| Crystal | Symmetry | System | Functional | Remark | Formation enthalpy [eV per atom] |
|---|---|---|---|---|---|
| Zr2Ag3 | I4/mmm, no. 139 | - | DFT (PBEsol) | - | -0.09 |
| Y3RuAu2 | P4/mmm | - | DFT (PBEsol) | - | -0.69 |
| LiCu2AgZrSe4 | P-42m, no. 111 | - | DFT (r2SCAN) | - | -0.85 |
| Li2HOCl | P4mm | sheet, 1 layer | DFT (LDA) | - | -1.77 |
| TiVMn2S8 | P-1 | - | vdW-DF-cx | doubtful: it includes the strain energy of another functional's geometry | -1.04 |
| Pd3Te4 | C2/m | - | DFT (r2SCAN) | - | -0.35 |
| Ti2RhC | R-3m | - | AM05 | doubtful: it includes the strain energy of another functional's geometry | -0.76 |
| Pd8AgZn2 | Immm, no. 71 | - | DFT (LDA) | doubtful: it includes the strain energy of another functional's geometry | -0.14 |